Computed values

SiS₂ in Pmna, No. 53 / DFT (r2SCAN) / density: 2.08 g/cm³ / energy above competing phases: 14 meV/atom / cohesive energy: 4.27 eV/atom; vs measured: SiS2 (Ibam): cohesive energy = 4.21 eV per atom (heats of formation); SiS2 (orthorhombic, Ibam): density = 2.02 g/cm³
CaIr2Si2 in I4/mmm / DFT (r2SCAN) / density: 9.58 g/cm³ / energy above competing phases: -117 meV/atom / cohesive energy: 6.16 eV/atom / states at Fermi level: 0.25 per eV per atom